First-principles data

Task: estimate the r2SCAN+rVV10 result for Mg/Sb co-substituted anatase TiO2 with 4 Mg and 8 Sb on the Ti sublattice per 12 f.u. (lowest arrangement found, stress-free, space group Cm) (remark: not checked against measurements).
Answer: mean antimony–ligand distance 1.984 Å, effective coordination number (ECN) of antimony 5.9, mean magnesium–ligand distance 2.053 Å and effective coordination number (ECN) of magnesium 5.9

Q: What does RPBE give for the Si atom adsorbed on the Si-terminated C49-ZrSi2(110) surface (top atoms shifted to the lowest form found in the cut's own cell) (remark: the same calculation in r2SCAN missed its lab check on pure metals' adatoms; its lowest form is Si vacancy plus 2 × Si adatom; may not be converged with the cell's size; a lower path may exist; this form of the face wouldn't be stable in equilibrium)?
A: The energy barrier to migration parallel to [001] is 0.99 eV and the TS energy along [001] relative to the unreconstructed defect is 0.48 eV.

Task: estimate the PBE0-D3(BJ)/SMD//B3LYP-D4 result for acid hydrolysis of the In–P bond in the InP cluster model In(OH)2(H2O)-PH2 by aqueous H3O⁺ (3 further explicit waters, etchant at 1 mol/L, hydrolysis) (remark: this method missed its lab check; includes the metal's uptake of water; the metal may hold too few waters).
Answer: Gibbs free energy of TS1 relative to the separated reactants (3 H transfers) at 25 °C 40.8 kJ mol⁻¹, free energy of the intermediate with respect to the isolated reactants at 25 °C (bond unbroken, no new group on the metal center except water) -0.6 kJ mol⁻¹ and ΔGPC relative to isolated reactants (T = 25 °C) 4.7 kJ mol⁻¹

Task: estimate the hybrid DFT (HSE06) result for In on Si's site next to Se on Si's site in diamond cubic Si [Fd-3m] (net spin 0 μB at charge +1 and 1 μB at charge 0).
Answer: ΔQ (+1/0) 1.30 amu^½ Å and max. atomic displacement, +1/0 0.09 Å

Task: estimate the DFT (r2SCAN) result for Pca2₁ Hf0.5Zr0.5O2 with 6.25% Eu on cation sites, compensated by vacancies on 1.56% of O sites (stress-free, one quasi-random Hf15Zr15Eu2O63 cell, uniform polarization reversal through the tetragonal structure) (remark: the same calculation in r2SCAN+rVV10 missed its lab check; the tetragonal structure is distorted; real films switch at far lower fields).
Answer: intrinsic coercive field from max. dE/dP along the path, forward switching 11.9 MV/cm and intrinsic switching field from the maximum slope of the energy path, backward 7.6 MV/cm

Task: estimate the r2SCAN+rVV10 result for a C atom (in a molecule with no bond to the surface; bonded to 3 H and C; one of 3 alike) of intact adsorbed (2,4-dimethylpentadienyl)(ethylcyclopentadienyl)ruthenium on hydroxylated (0001) surface of α-Al2O3 with a bridging OH density of 15.3 nm⁻² (coverage 0.73 per nm²).
Answer: C-H bond distance 1.09 Å, C–C bond length 1.51 Å and height relative to the topmost heavy atom of the surface before adsorption 5.5 Å

Q: What does ωB97M-V/SMD//B3LYP-D4 give for the third intermediate in the aqueous cleavage of the Hf-O bond of Hf(OSiH3)2(OH)-OSiH3 (a cluster model of a silicate of Hf) by HF2⁻ (3 further explicit waters, etchant at 1 mol/L, a path on which the metal first binds the new group; at this point: with the bond whole and a new group other than water on the metal)?
A: The Wiberg bond order (WBO) of the hafnium–oxygen bond to the leaving group is 0.31, the IAO charge on the central Hf atom is 1.72 e and the leaving O atom charge (IAO) is -0.86 e.

Task: estimate the hybrid DFT (HSE06) result for F on O's site next to Lu on Hf's site in monoclinic HfO2 [P21/c] (in its lowest form at each charge) (remark: the supercell may bias an open shell's anisotropy; not checked against measurements).
Answer: CTL (+1/0) referenced to the valence band edge, cell volume changed hydrostatically by -1.5% 0.249 eV, CTL (+1/0) referenced to the valence band edge, cell volume changed hydrostatically by +1.5% 0.244 eV, ε(+1/0) − E_VBM at -2% biaxial (001) strain 0.276 eV, ε(+1/0) − E_VBM at +2% biaxial (001) strain 0.254 eV, CTL (+1/0) referenced to the valence band edge at -1% strain, uniaxial loading along [100] 0.256 eV and CTL (+1/0) referenced to the valence band edge at +1% strain, uniaxial loading along [100] 0.220 eV